Computed values

1. hydroxylated m-ZrO2(-111) slab with 4.5 bridge-bonded OH per nm² of surface, surface Zr atom (bonded to 6 O, and to N of the adsorbate; 1.7 Å below the adsorbate-free surface's top heavy atom) beside the adsorbed product of the step OH* + aniline → NHPh* + H2O, coverage 0.75 per nm²: PBEsol ΔSCF on r2SCAN+rVV10 geometries (remark: its lab check passed, but had no case like this; its calibration, in a metal, may not carry over; the product may have lower forms; less sure for a transition metal in a compound) E_B(Zr 3d5/2) (adsorbate-free surface E_vac = 0, calibrated to one experimental line) 185.46 eV